Within PBEsol, NaLi2AcP2 in P-3m1 (-4.5% biaxial strain in the (0001) plane) is found to have a mean atomic volume of 18.5 Å3/atom.